DFT results

With transition-state theory on optB88-vdW//r2SCAN+rVV10, we obtain for (1,3-cyclohexadiene)(p-cymene)ruthenium adsorbed on a full inhibitor layer of acetic acid (bound by AcOH + OH* → C2H3O2* + H2O; 3.4 per nm²), less one molecule per cell, on amorphous SiO₂ surface bearing 4.1 OH groups per nm² (1.45 nm² surface unit cell, gas-phase pressure of 10 Pa) (remark: not checked against measurements; one patch of a glass that a learned potential made; the slab has a lower form; with estimated vibrations) a log10 of the equilibrium fractional coverage by the intact molecule, ignoring reactions (250 °C) of -4.3.